With DFT-r2SCAN, we obtain for trigonal Hf2CO (P-3m1, trigonal) an orientationally averaged ρλ figure of merit of 23.23 10⁻¹⁶ Ω m², an ab-plane ρ × λ of 32.51 10⁻¹⁶ Ω m², a ρλ product along [001] of 14.79 10⁻¹⁶ Ω m², an isotropic Poisson ratio (VRH) of 0.257, a longitudinal sound velocity v_l (polycrystalline) of 5.449 km s⁻¹ and a speed of sound (shear waves, polycrystal) of 3.115 km s⁻¹.
With DFT-PBEsol, we obtain for AgCuTi (P3m1) an orientationally averaged ρλ figure of merit of 9.249 10⁻¹⁶ Ω m², an ab-plane ρ × λ of 8.202 10⁻¹⁶ Ω m², a ρλ product along [001] of 12.42 10⁻¹⁶ Ω m², an isotropic Poisson ratio (VRH) of 0.391, a longitudinal sound velocity v_l (polycrystalline) of 4.519 km s⁻¹ and a speed of sound (shear waves, polycrystal) of 1.913 km s⁻¹.
Calculations on rhombohedral WVCP (R3m, rhombohedral) with DFT-PBEsol yield an orientationally averaged ρλ figure of merit of 12.33 10⁻¹⁶ Ω m², an ab-plane ρ × λ of 10.86 10⁻¹⁶ Ω m², a ρλ product along [001] of 16.89 10⁻¹⁶ Ω m², an isotropic Poisson ratio (VRH) of 0.300, a longitudinal sound velocity v_l (polycrystalline) of 6.338 km s⁻¹ and a speed of sound (shear waves, polycrystal) of 3.387 km s⁻¹.
With DFT-PBEsol, we obtain for L10 PtZn (P4/mmm) an orientationally averaged ρλ figure of merit of 10.40 10⁻¹⁶ Ω m², an ab-plane ρ × λ of 12.56 10⁻¹⁶ Ω m², a ρλ product along [001] of 7.736 10⁻¹⁶ Ω m², an isotropic Poisson ratio (VRH) of 0.338, a longitudinal sound velocity v_l (polycrystalline) of 4.423 km s⁻¹ and a speed of sound (shear waves, polycrystal) of 2.190 km s⁻¹.
With DFT-r2SCAN, we obtain for hexagonal AlAg (P6_3/mmc, hexagonal) an orientationally averaged ρλ figure of merit of 10.46 10⁻¹⁶ Ω m², an ab-plane ρ × λ of 9.976 10⁻¹⁶ Ω m², a ρλ product along [001] of 11.60 10⁻¹⁶ Ω m², an isotropic Poisson ratio (VRH) of 0.353, a longitudinal sound velocity v_l (polycrystalline) of 4.644 km s⁻¹ and a speed of sound (shear waves, polycrystal) of 2.213 km s⁻¹.
Calculations on cubic AlGa2Zr (Fm-3m, cubic) (keeping the ZrCu2Al lattice) with DFT-PBEsol yield an orientationally averaged ρλ figure of merit of 6.970 10⁻¹⁶ Ω m².
Calculations on hexagonal MoTaN2 (P-6m2, hexagonal) with DFT-PBEsol yield an orientationally averaged ρλ figure of merit of 8.675 10⁻¹⁶ Ω m², an ab-plane ρ × λ of 9.109 10⁻¹⁶ Ω m², a ρλ product along [001] of 7.919 10⁻¹⁶ Ω m², an isotropic Poisson ratio (VRH) of 0.268, a longitudinal sound velocity v_l (polycrystalline) of 7.165 km s⁻¹ and a speed of sound (shear waves, polycrystal) of 4.032 km s⁻¹.
Calculations on TiWN (P3m1) with DFT-PBEsol yield an orientationally averaged ρλ figure of merit of 10.09 10⁻¹⁶ Ω m², an ab-plane ρ × λ of 10.41 10⁻¹⁶ Ω m², a ρλ product along [001] of 9.511 10⁻¹⁶ Ω m², an isotropic Poisson ratio (VRH) of 0.278, a longitudinal sound velocity v_l (polycrystalline) of 6.373 km s⁻¹ and a speed of sound (shear waves, polycrystal) of 3.533 km s⁻¹.
Calculations on rhombohedral RuNi (R-3m, rhombohedral) (keeping the NiCu lattice) with DFT-PBEsol yield an orientationally averaged ρλ figure of merit of 4.341 10⁻¹⁶ Ω m², an ab-plane ρ × λ of 4.206 10⁻¹⁶ Ω m² and a ρλ product along [001] of 4.639 10⁻¹⁶ Ω m².
Calculations on tetragonal CuWTa2 (P4/mmm, tetragonal) with DFT-r2SCAN yield an orientationally averaged ρλ figure of merit of 9.486 10⁻¹⁶ Ω m², an ab-plane ρ × λ of 10.21 10⁻¹⁶ Ω m², a ρλ product along [001] of 8.304 10⁻¹⁶ Ω m², an isotropic Poisson ratio (VRH) of 0.367, a longitudinal sound velocity v_l (polycrystalline) of 4.382 km s⁻¹ and a speed of sound (shear waves, polycrystal) of 2.008 km s⁻¹.
With DFT-r2SCAN, we obtain for tetragonal W2VTa (P4/mmm, tetragonal) an orientationally averaged ρλ figure of merit of 6.024 10⁻¹⁶ Ω m², an ab-plane ρ × λ of 6.059 10⁻¹⁶ Ω m², a ρλ product along [001] of 5.956 10⁻¹⁶ Ω m², an isotropic Poisson ratio (VRH) of 0.377, a longitudinal sound velocity v_l (polycrystalline) of 4.670 km s⁻¹ and a speed of sound (shear waves, polycrystal) of 2.075 km s⁻¹.
With DFT-r2SCAN, we obtain for hexagonal NiTe an orientationally averaged ρλ figure of merit of 8.444 10⁻¹⁶ Ω m², an ab-plane ρ × λ of 10.19 10⁻¹⁶ Ω m², a ρλ product along [001] of 6.288 10⁻¹⁶ Ω m², an isotropic Poisson ratio (VRH) of 0.354, a longitudinal sound velocity v_l (polycrystalline) of 4.239 km s⁻¹ and a speed of sound (shear waves, polycrystal) of 2.014 km s⁻¹.